Crystal, System, measured, Method, Unit-cell edge length a [Å], c-axis length [Å], Density [g/cc], Average nearest-neighbor distance [Å], Minimum distance from Cd to its nearest neighbors [Å], Longest Cd–neighbour distance in the first coordination sphere [Å]
pseudocubic CdIn2Se4, (001) in-plane biaxial strain of +0.5%, "unstrained CdIn2Se4 (P-42m): a = 5.823 Å (298 K, a = c); unstrained CdIn2Se4 (tetragonal pseudocubic, P-42m): density 5.54 g/cm³", r²SCAN, 5.865, 5.996, 5.297, 2.622, 2.662, 2.662